Simulation summary

| Formula | Case | Theory | Remark | Result |
|---|---|---|---|---|
| the gas-phase dissociative electron attachment e⁻ + iPrNH2 → (CH3)2CNH2 + H⁻ | parent molecule: isopropylamine | CCSD(T)//ωB97X-D3(BJ) | not checked against measurements | thermochemical threshold energy at 0 K 3.14 eV |
| near-interface O vacancy with 2 N substituted for 2 O beside it, for amorphous HfO2 on amorphous In3GaZn2O8 | depth in a-In3GaZn2O8 = 0.5 Å, relative to interface 1 | r2SCAN | one site in one model; shallow levels aren't counted; the defect moves or rebonds away from this site; a nearby site is lower; a lower state of another sort isn't counted; includes a wider rearrangement of the stack | stable charge with the Fermi level at the VBM of amorphous In3GaZn2O8 4 e; stable charge with the Fermi level at the CBM of amorphous In3GaZn2O8 0.00 e |
| gas-phase dissociation PtMe3(OH) → PtMe3 + OH | - | B2GP-PLYP-D3(BJ)//ωB97X-D3(BJ) | not checked against measurements | bond dissociation energy at 0 K 3.16 eV |
| InGaZnO4 in the amorphous phase | O atom (bonded to 3 Ga; 3.14 Å from the defect) at interstitial H (charge +1; as a hydroxyl; nearest metals Ga at 2.5 Å, Zn at 2.5 Å, Zn at 2.5 Å, Zn at 2.6 Å and Ga at 3.0 Å) | HSE06 on r2SCAN geometries | such values missed their lab check; a learned potential made the glass | quadrupole coupling C_Q of ¹⁷O 5.88 MHz |